DFT results

Formula	Case	Theory	Remark	Result
R3m-phase InGaZnO4 doped on the Zn site at Ge/(Ge + Zn) = 11.1 at.% (1.4×10²¹ Ge atoms/cm³)	crystal with Ga and Zn in separate layers, periodic array of neutral dopants, at the undoped r2SCAN lattice, a competing form, site symmetry 1	DFT-r2SCAN	not checked against measurements	energy relative to the preferred form with site symmetry m 0.32 eV; mean nearest-neighbor distance of Ge 2.097 Å; shortest nearest-neighbor distance of Ge 1.966 Å; longest nearest-neighbor distance of Ge 2.488 Å; displacement of Ge from the lattice site 0.15 Å
R3m-phase InGaZnO4 doped on the In site at V/(V + In) = 11.1 at.% (1.4×10²¹ V atoms/cm³)	crystal with Ga and Zn in separate layers, periodic array of neutral dopants, at the undoped r2SCAN lattice, a competing form, site symmetry m	DFT-r2SCAN	not checked against measurements	energy relative to the preferred form with site symmetry m 0.03 eV; mean nearest-neighbor distance of V 2.075 Å; shortest nearest-neighbor distance of V 2.056 Å; longest nearest-neighbor distance of V 2.084 Å; displacement of V from the lattice site 0.01 Å; magnetic moment per dopant 2 μB
N-site-doped GaN (P63mc, [F]/([F]+[N]) = 2.78%, N_F = 1.2×10²¹ cm⁻³)	periodic array of neutral dopants, at the undoped r2SCAN lattice, fourth-lowest competing form, site symmetry 3m	DFT-r2SCAN	not checked against measurements	energy relative to the preferred form with site symmetry m 0.53 eV; mean nearest-neighbor distance of F 2.180 Å; shortest nearest-neighbor distance of F 2.004 Å; longest nearest-neighbor distance of F 2.708 Å; displacement of F from the lattice site 0.88 Å